Simulation summary

hydroxylated α-cristobalite SiO2(101) (single silanols, 4.9 OH/nm²), reaction O-WF5* + HCOOH → O-WF4(O2CH)* + HF (co-reactant's ligand exchange; following O-H* + WF6 → O-WF5* + HF; the grafted W is bonded to one O of the surface), 1.63 nm² surface cell by r2SCAN+rVV10 -> length of the new W-O bond in the product 1.92 Å